Simulation summary

crystal & case & functional & remark & desorption energy of the etching product [eV] \\
\hline
fluorinated monoclinic HfO2(-111), with 18.3 F per nm² & reaction Hf(HCOO)2* + 2 F* → Hf vacancy + HfF2(HCOO)2(g) at a top Hf atom (originally bonded to 6 F; already out on the surface, 6.3 Å from its lattice site), in a rebuilt form of the surface, 1.31 nm² cell & ωB97M-V//r2SCAN+rVV10 & not checked against measurements; includes a rearrangement of the surface; the surface has many rebuilt forms, and lower ones may exist; the surface is metastable, as it has a lower form & 3.78 \\
fivefold site of ScF$_3$(100) & reaction Sc(SCH3)2* + F* → Sc vacancy + ScF(SCH3)2(g) at a top Sc atom (originally bonded to 5 F), cell area 1.62 nm² & RPBE//r2SCAN+rVV10 & not checked against measurements; a state may be metastable; includes a rearrangement of the surface; the vacancy's form may be peculiar to r2SCAN+rVV10 & 3.96 \\
β-ZrF$_4$(100) with one additional formula unit of ZrF$_4$ & reaction ZrH3* + F* → ZrH3F(g) at the added Zr atom (originally bonded to 6 F), cell area 1.54 nm² & rev-vdW-DF2//r2SCAN+rVV10 & not checked against measurements & 2.42 \\
SnF$_4$ (001) surface & reaction Sn(NH3)2* + 4 F* → Sn vacancy + SnF4(NH3)2(g) at a top Sn atom (originally bonded to 6 F), cell area 1.65 nm² & r2SCAN+rVV10 & not checked against measurements & 4.50 \\
bare β-Ga2O3(010) & reaction GaCl3(NMe3)* + 3 H* (on O) → Ga vacancy holding 3 H + GaCl3(NMe3)(g) at a top Ga atom (originally bonded to 3 O), 1.37 nm² cell & r2SCAN+rVV10 & not checked against measurements; a state may be metastable; the surface is metastable, as it has a lower form & 2.93 \\
CuCl (110) surface & reaction Cu(THF)* + Cl* → Cu vacancy + CuCl(THF)(g) at a top Cu atom (originally bonded to 3 Cl), cell area 1.60 nm² & rev-vdW-DF2//r2SCAN+rVV10 & not checked against measurements; the whole slab distorted, so it may not be the real surface & 1.78 \\
fivefold site of GaF$_3$(01-12) & reaction Ga(tfac)2* + F* → Ga vacancy + GaF(tfac)2(g) (tfac = trifluoroacetylacetonate) at a top Ga atom (originally bonded to 5 F), cell area 2.01 nm² & HSE06-D3(BJ)//r2SCAN+rVV10 & not checked against measurements; a state may be metastable & 3.56 \\
β-ZrF$_4$(100) with one additional formula unit of ZrF$_4$ & reaction Zr(CF3COO)2* + 2 F* → ZrF2(CF3COO)2(g) at the added Zr atom (originally bonded to 6 F), cell area 1.54 nm² & HSE06-D3(BJ)//r2SCAN+rVV10 & not checked against measurements & 2.91 \\
HfO$_2$(-111) (monoclinic, chlorinated surface, 9.2 Cl/nm²) & reaction Hf(OiPr)3* + Cl* → Hf vacancy + HfCl(OiPr)3(g) at a top Hf atom (originally bonded to 4 O and 3 Cl), cell area 1.31 nm² & rev-vdW-DF2//r2SCAN+rVV10 & not checked against measurements; includes the strain of a crowded layer; may include a rearrangement of the surface & 2.02 \\
α-AlF3(01-12) at its sixfold site & reaction AlCl3* → Al vacancy + AlCl3(g) at a top Al atom (originally bonded to 6 F), 1.92 nm² cell & ωB97M-V//r2SCAN+rVV10 & not checked against measurements; a state may be metastable & 3.79 \\
bare α-Al2O3(0001) & reaction AlCl3(en)* + 3 H* (on O) → Al vacancy holding 3 H + AlCl3(en)(g) (en = ethylenediamine) at a top Al atom (originally bonded to 3 O), 1.37 nm² cell & ωB97M-V//r2SCAN+rVV10 & not checked against measurements; a state may be metastable & 3.61 \\